DFT results

Ni$_3$Si (Pm$\bar{3}$m, no. 221), $\mathrm{Cu_{Ni}}$ defect | PBEsol on r2SCAN geometries (remark: not checked against measurements) | solution energy (against bulk Cu and bulk Ni) 0.44 eV
SiCl$_3$N(CH$_3$)$_2$ on (010)-oriented NiSi with a mixed Ni/Si terminating layer (crystal axes chosen so that b < a < c) | r2SCAN+rVV10//rev-vdW-DF2 (remark: the same calculation in rev-vdW-DF2 missed its lab check) | adsorption energy (negative if bound) -0.77 eV | formation energy (against CH4(g), NH3(g), SiH4(g), HCl(g) and H2(g)) -1.78 eV
bare ($\bar{1}$11) surface of monoclinic ZrO$_2$, reaction SiH3(NiPr2) → SiH3* + NiPr2* (dissociative adsorption), 1.33 nm² cell | r2SCAN+rVV10 (remark: this method missed its lab check on barriers; a barrierless path may exist) | activation barrier (from the adsorbed state) 0.54 eV | transition-state energy (relative to the separated reactants) -0.80 eV | reverse barrier 0.67 eV | overall barrier (largest rise from any state to a later one) 0.54 eV
cubic ZnS, $\mathrm{Ta_{i}}$ defect, with the pure elements as reservoirs | r2SCAN with HSE06 band edges (remark: a lower state may be missing; not checked against measurements) | formation energy with Fermi level in mid gap 4.18 eV | most stable charge with Fermi level in mid gap 2 e
monoclinic HfO2 (P21/c), technetium at the hafnium position, charge -2, spin 1/2, about C1 symmetry, nucleus: Hf with 7 O at 2.00 to 2.25 Å, 3.28 Å from the atom with the most spin | PBEsol on HSE06 geometries | net spin on the atom (in its Voronoi cell) 0.001 electrons
diffusion of the Si self-interstitial along the coincidence interface of tetragonal MoSi2(110) with N-terminated wurtzite AlN(000-1), matched at 4:9 surface cells, rotated by 0.1°, AlN strained by -2.8% and -3.1% | PBEsol (remark: the same calculation in r2SCAN missed its lab check; an idealized interface) | migration barrier in the easiest direction minus the bulk's, plus the segregation energy -3.91 eV
WC (P$\bar{6}$m2, no. 187), Cd diffusing by the vacancy mechanism, on C's site, paired with a vacancy of C | r2SCAN (remark: not checked against measurements; the host rearranges differently round the pair and the lone vacancy) | solute-vacancy binding energy (positive if they attract) 0.67 eV
zincite (ZnO), $\mathrm{v_{Zn}}$-$\mathrm{S_{O}}$ complex, charge -1, spin 1/2, about Cs symmetry, nucleus: O with 4 Zn at 1.96 to 1.99 Å, 3.59 Å from the atom with the most spin, mean of 2 alike | HSE06 (remark: this charge is never the stable one) | isotropic ¹⁷O hyperfine coupling a -4.34 MHz | axial ¹⁷O hyperfine coupling b (A∥ = a + 2b) -3.89 MHz | quadrupole coupling eQVzz/h of ¹⁷O -0.47 MHz | field-gradient asymmetry η 0.58 | net spin on the atom (in its Voronoi cell) 0.022 electrons | net s spin on the atom (in its PAW sphere) 0.001 electrons
adsorbate-free Ni(111) surface, ordered monolayer of the carboxylic acid C7HF5O2 (R-COOH → RCOO* + ½ H2, R = pentafluorophenyl), 3.21 molecules per nm², 2 per cell | BEEF-vdW on rev-vdW-DF2 geometries (remark: not checked against measurements; uncertain by about 0.2 μB) | change in the ferromagnetic slab's spin moment on coating 0.2 μB per molecule
one substitutional In at a first-layer Si site on Mo/Si-terminated MoSi$_2$(110) in its tetragonal form, In relaxes off the site | r2SCAN+rVV10 on rescaled rev-vdW-DF2 geometries (remark: the same calculation in rev-vdW-DF2 missed its lab check on pure metals) | substitution energy (In taken from gaseous InH3 minus 3/2 H2, Si returned to solid Si) -1.65 eV | segregation energy (from the like site 4.5 Å deep, negative if this site is favored) -1.95 eV
the reaction CH3CH2NCH2* → CH2CH2NCH2* + H* on Al-terminated Ni2Al3(10-11) | harmonic transition-state theory on optB88-vdW//rev-vdW-DF2 (remark: the same calculation in rev-vdW-DF2 missed its lab check on barriers) | log10 of the forward rate constant in s⁻¹ (200 °C) -4.1 | log10 of the forward rate constant in s⁻¹ (300 °C) -1.2 | log10 of the forward rate constant in s⁻¹ (400 °C) 0.8 | log10 of the backward rate constant in s⁻¹ (300 °C, per site at unit coverages) -1.3 | log10 of the reaction probability per collision from the gas (300 °C) 0.0
bare rutile TiO2(110), ordered monolayer of the thiol C11H24OS (R-SH → RS* + H*, R = 11-hydroxyundecyl, H* on a surface anion), 5.23 molecules per nm², 2 per cell | rev-vdW-DF2 (remark: not checked against measurements; sensitive to the slab's thickness; not every molecule is bonded to the surface; protons moved, so the layer isn't quite the equation's product) | reaction energy per molecule (from the uncoated surface and the gas, negative if favourable) -1.57 eV | reaction energy per area (from the uncoated surface and the gas, negative if favourable) -8.2 eV/nm²